Compound	Space group	Case	Theory	Bader charge of Au [e]	Magnetic moment of Au [μB]	Relaxation volume [Å³]	Shortest Au-C distance [Å]	Shortest Au-W distance [Å]
W2C	P-31m	interstitial Au	r2SCAN	-0.47	0	17.1	2.29	2.55